We ran MACE-MPA-0 (machine-learned potential) on ordered Sn₀.₅Si₀.₅C [P4̄m2, tetragonal] and found that its average volume per atom is 13.3 Å³/atom. We ran DFT-PBE on Sc₂BN₃ [P6₃mc, hexagonal] and found that its average volume per atom is 12.0 Å³/atom. When Co₇InO₁₂ [Im3̄, cubic] is calculated with PBE+U, the average volume per atom is 9.2 Å³/atom. When InAu₄P [F4̄3m, cubic] is calculated with MACE-MPA-0 (machine-learned potential), the average volume per atom is 20.1 Å³/atom.